First-principles data

Task: estimate the LDA result for Co4NiAg3 (space group Cmmm) (remark: doubtful: the cell and its end members may not have kept one structure).
Answer: Ni$_{5}$Ag$_{3}$–Co$_{5}$Ag$_{3}$ mixing energy (Cmmm endmembers as reference) 21.34 meV atom⁻¹

Task: estimate the EAM (force field) result for Co3Ni2Ag3 (space group Cmmm) (remark: doubtful: the cell and its end members may not have kept one structure).
Answer: Ni$_{5}$Ag$_{3}$–Co$_{5}$Ag$_{3}$ mixing energy (Cmmm endmembers as reference) 0.962 meV atom⁻¹